Computed values

When B2 YRh is calculated with DFT (LDA), the isotropic aggregate VP is 4.647 km s⁻¹, the S-wave velocity of the polycrystalline material is 2.126 km s⁻¹ and the ΘD (elastic) is 268.1 K. We ran DFT-PBEsol on CdZn3Li4As4 (space group P-43m) and found that its isotropic aggregate VP is 4.757 km s⁻¹, its S-wave velocity of the polycrystalline material is 2.854 km s⁻¹ and its ΘD (elastic) is 360.2 K.